DFT results

amorphous InGaZnO$_{4}$ (quenching rate = 3 K/ps) with one O atom replaced by Cl, oxygen site, original nearest neighbors: Ga 1.84 Å, In 2.06 Å, In 2.12 Å by r2SCAN (remark: a learned potential made the glass; not checked against measurements; one site in one model) => incorporation energy of ½Cl$_{2}$ into the O vacancy (initial charge 0, final charge +1, Fermi energy at the CBM, negative if exothermic) -1.69 eV, incorporation energy of ½Cl$_{2}$ into the O vacancy (initial charge +2, final charge +1, Fermi energy at the CBM, negative if exothermic) -1.39 eV
the gas-phase reaction HfF4 → HfF3 + F by optB88-vdW//PBE0-D3(BJ) (remark: not checked against measurements) => enthalpy of reaction at 298 K 672.6 kJ mol⁻¹
H diffusion along the Σ3 (111)[1-10] symmetric tilt grain boundary in fcc Rh by PBEsol (remark: the same calculation in r2SCAN missed its lab check) => E$_{a}$ along [1$\bar{1}$0], with any defect formation energy included 0.46 eV, E$_{a}$ along [11$\bar{2}$], with any defect formation energy included 0.46 eV, activation energy difference relative to bulk diffusion, along the easiest direction -0.03 eV, ΔQ + E$_{seg}$ for the direction of lowest activation energy, with ΔQ = Q$_{gb}$ − Q$_{bulk}$ -0.01 eV
dissociative electron capture by gaseous CuI$_{2}$ to give CuI⁻ and atomic iodine by B2GP-PLYP-D3(BJ)//ωB97X-D3(BJ) (remark: not checked against measurements; the double hybrid and the other functionals disagree) => thermochemical threshold at 0 K -0.66 eV
Al$_{2}$Ca with an amorphous structure, formed by rapid cooling of the melt by r2SCAN on PBEsol geometries (remark: a learned potential made the glass) => density of states at the Fermi level 0.43 states/(eV atom), energy above the Fd-3m crystal 0.204 eV/atom
MoSi$_{2}$ (molybdenum disilicide) (space group I4/mmm, tetragonal), shear displacement of 1/2[1$\bar{1}$1] across the (110) slip plane, interplanar spacing at the slip plane 2.20 Å, 3% compressive strain normal to the slip plane, work against the constant normal stress included by LDA on r2SCAN geometries (remark: not checked against measurements) => γ$_{us}$ (normal and lateral relaxation) 2250 mJ/m²
bare NiAl(110), surface Ni atom (bonded to 6 Al and 4 Ni, and to Mo of the adsorbate; 0.2 Å below the adsorbate-free surface's top heavy atom) beside intact adsorbed MoOCl4, coverage 1.08 per nm² by r2SCAN ΔSCF on r2SCAN+rVV10 geometries (remark: its lab check passed, but had no case like this; may be in another magnetic state; at best metastable, as a reacted form is lower) => Ni 2p3/2 core-level binding energy relative to E$_{F}$ (calibrated against one experimental peak) 852.83 eV, binding energy offset of the nickel 2p3/2 photoemission peak from the substrate's own peak -0.04 eV, Ni 2p3/2 BE shift from the substrate line (initial-state part only) -0.02 eV, relaxation contribution to the Ni 2p3/2 chemical shift with respect to the substrate peak -0.02 eV
a-InGaZnO (In:Ga:Zn = 2:1:1), Zn atom (bonded to 4 O; 3.49 Å from the defect) at an O vacancy holding one H (charge +1; as H on metal; the missing O was bonded to 2 In and 2 Zn; nearest metals Zn at 1.8 Å, Zn at 2.0 Å, In at 2.3 Å, In at 2.6 Å and Ga at 3.4 Å) by HSE06 on r2SCAN geometries (remark: such values missed their lab check; a learned potential made the glass) => C_Q (e²qQ/h) of ⁶⁷Zn 12.6 MHz
NbAl$_{3}$ (niobium trialuminide) (space group I4/mmm, tetragonal), interstitial F, HF and H$_{2}$ partial pressures of 1 bar each, compound formation neglected by r2SCAN (remark: not checked against measurements) => log₁₀ solubility of F (F/host atomic ratio) at 100 °C -32.4, log₁₀ solubility of F (F/host atomic ratio) at 400 °C -19.9, log₁₀ solubility of F (F/host atomic ratio) at 800 °C -14.0
Ru(0001) (clean surface), reaction Ru(C6H6)(chd) → C12H13Ru* + H* (by C-H scission; Ru(C6H6)(chd) = (benzene)(1,3-cyclohexadiene)ruthenium) at a full inhibitor layer of acetic acid (bound by AcOH → C2H3O2* + ½ H2; 7.6 per nm²), less one molecule per cell,, 1.57 nm² surface unit cell, gas-phase pressure of 10 Pa by transition-state theory on optB88-vdW//r2SCAN+rVV10 (remark: not checked against measurements; with estimated vibrations) => activation energy for reaction out of the adsorbed state from the Arrhenius equation at 250 °C 2.37 eV, log10(k/s⁻¹) from the adsorbed state at 250 °C -10.0, lg(k$_{rev}$/s⁻¹), T = 250 °C 8.9, log10 of the reactive uptake coefficient at 250 °C -22.6
amorphous gallium-zinc oxide (1:2 Ga:Zn), Zn atom (with a share of the trapped electrons; neighbours O at 1.94, 2.03 and 2.07 Å; nearest metal Zn at 2.59 Å; 4.35 Å from the defect) at interstitial H (charge -1; as a hydroxyl; nearest metals Zn at 2.3 Å, Zn at 2.4 Å, Ga at 2.6 Å, Ga at 2.6 Å and Ga at 2.9 Å) by HSE06 ΔSCF on r2SCAN geometries (remark: not checked against measurements; a learned potential made the glass; metals trap two of the electrons, and in HSE06 such forms are almost never as stable as charge +1; without the cell's charged background, about 0.2 eV higher per unit of positive charge) => Zn 2p core-level shift (CLS) from the mean Zn binding energy in the pristine film -0.07 eV
amorphous indium-gallium oxide (1:1 In:Ga), O atom (bonded to 1 In and 2 Ga; 3.34 Å from the defect) at an O vacancy holding two H (charge +2; as one H on metal and a hydroxyl; the missing O was bonded to 2 In and 1 Ga; nearest metals Ga at 1.9 Å, In at 2.3 Å, In at 2.3 Å, Ga at 3.6 Å and In at 3.7 Å) by HSE06 on r2SCAN geometries (remark: such values missed their lab check; a learned potential made the glass) => C_Q (e²qQ/h) of ¹⁷O 5.52 MHz
the aqueous equilibrium [Zn(CH2N5)(H2O)5]⁺ ⇌ [Zn(CH2N5)(OH)(H2O)2] + 2 H2O + H⁺, ligand, in any protonation state: 5-aminotetrazolate by ωB97M-V/C-PCM//B3LYP-D4 with no outer waters and a literature proton hydration energy (remark: the same calculation in ωB97M-V/SMD missed its lab check) => acidity constant pK_a at 25 °C 7.3
step MoBr$_{2}$* + H* → MoBr* + HBr* on Mo$_{3}$Si(110) with Si termination by optB88-vdW//rev-vdW-DF2 (remark: the same calculation in rev-vdW-DF2 missed its lab check; the top lies below the separated reactants or products) => energy barrier measured from the isolated adsorbed reactants 1.22 eV
cubic yttrium oxide (space group Ia$\bar{3}$, cubic), substitutional Ta on the Y site, 24d Wyckoff site with 6 oxygen neighbors, average site–O distance 2.28 Å by G0W0 from r2SCAN + r2SCAN relaxation energies (remark: spin-orbit coupling matters here, and is left out; less sure for a partly filled d or f shell; the carriers may be the host's own; a charge may not be stable; the host's gap may be too narrow; not converged with the cell's size; not checked against measurements) => E(0/-) - E$_{VBM}$ 5.56 eV
otherwise H-covered Ge(110), reaction GeH2(g) → GeH2* (addition to dangling bonds; the Ge atom bridges the two sites) at two bonded surface atoms (bare Ge and bare Ge), 1.36 nm² cell by r2SCAN+rVV10 (remark: not checked against measurements) => reaction energy with the separated reactants as the zero of energy, to the product -2.28 eV
α-cristobalite SiO2(101) with 4.9 single silanols per nm², N atom (in C6H17HfN2; bonded to 2 C and Hf; one of 2 alike) of the adsorbed product of the step O-Hf(NEtMe)3* + H2 → O-HfH(NEtMe)2* + HNEtMe (earlier: Hf(NEtMe)4 binds at O-H and loses NEtMe as HNEtMe), coverage 0.61 per nm² by PBEsol ΔSCF on r2SCAN+rVV10 geometries (remark: its lab check passed, but had no case like this; the product may have lower forms) => E$_{B}$(N 1s) (adsorbate-free surface E$_{vac}$ = 0, calibrated to one experimental line) 403.01 eV
gas-phase dissociative ionization e⁻ + Hdmpd → CH3C(CH)CH3 + CH3CCH2⁺ + 2 e⁻, parent molecule: 2,4-dimethyl-1,3-pentadiene by r2SCAN-D4//ωB97X-D3(BJ) => thermochemical threshold at 0 K 11.88 eV
the gas-phase reaction BH2(SMe) → BH + MeSH by CCSD(T)//PBE0-D3(BJ) (remark: not checked against measurements; the saddle lies below the separated products) => ΔH‡_298K for a single step 410.7 kJ mol⁻¹
MoCl$_{5}$–graphene adsorption complex (freestanding sheet), undissociated, 0.77 molecules/nm² by rev-vdW-DF2//r2SCAN+rVV10 (remark: not checked against measurements) => ΔE$_{ads}$ (negative means binding) -0.65 eV
a-In-Ga-Zn-O (In:Ga:Zn = 1:1:4) containing an O_i defect by DD-PBE0 (remark: a learned potential made the glass; not checked against measurements, and a related check on crystals missed) => SD of the (0/-2) CTL over sites 0.27 eV, RMS deviation of E(0/-2) − E$_{V}$ from its site average 0.26 eV
amorphous indium-zinc oxide (1:3 In:Zn), Zn atom (bonded to 4 O; to 5 O without the defect; 3.43 Å from the defect) at interstitial H (charge -1; as H on metal; nearest metals In at 2.0 Å, In at 2.1 Å, Zn at 2.4 Å, Zn at 2.6 Å and Zn at 2.7 Å) by r2SCAN (remark: such values missed their lab check; a learned potential made the glass; usually not the lowest form at this charge) => C_Q (e²qQ/h) of ⁶⁷Zn -11.1 MHz, electric field gradient asymmetry parameter 0.35
polar orthorhombic (Pca21) Hf0.5Zr0.5O2 with Ga on 6.25% of the cation sites and F on 3.12% of the anion sites, stress-free, one quasi-random Hf15Zr15Ga2O62F2 cell, uniform polarization reversal with the polar and spacer layers swapping roles by LDA (remark: not checked against measurements) => energy offset of the reversed-polarization state from the starting state, without dopant migration 36.3 meV per formula unit, spontaneous polarization P$_{s}$ (half the switched charge along c) 50.5 μC/cm2
diamond cubic silicon (space group Fd$\bar{3}$m, cubic), Fe at a substitutional site, defect charge -1, spin moment 1 μ$_{B}$, 1×10²⁰ defects per cm³, phonon-electron scattering not included by HSE06 (partly with r2SCAN force constants) + T-matrix and Boltzmann transport (remark: the same calculation in r2SCAN missed its lab check on dopants that give free carriers; leaves out scattering by the defect's spin or reorientation; rough, as its electronic state depends on the k-points) => κ$_{lat}$ at 300 K with boundary scattering (L = 20 nm) 12.3 W/m·K, κ$_{lat}$ at 300 K with boundary scattering (L = 100 nm) 21.7 W/m·K, κ$_{lat}$ at 300 K with boundary scattering (L = 1000 nm) 29.0 W/m·K